Calculated properties

hybrid DFT (HSE06) run on TbIG (TbIG) (remark: 4f levels left out) finished: calculated minimum direct energy gap = 3.32 eV